bixbyite In2O3, Be at the In position, charge +1, spin 1, on the In site with 6 O at a mean 2.19 Å, about C1 symmetry, nucleus: In with 6 O at 2.11 to 2.20 Å, 2.17 Å from the atom with the most spin by DFT-HSE06 (remark: a lower, rearranged state exists) → quadrupole coupling eQVzz/h of ¹¹⁵In -156 MHz, field-gradient asymmetry η 0.31, net spin on the atom (in its Voronoi cell) -0.009 electrons, net s spin on the atom (in its PAW sphere) -0.005 electrons, net p spin on the atom (in its PAW sphere) -0.007 electrons, net d spin on the atom (in its PAW sphere) -0.001 electrons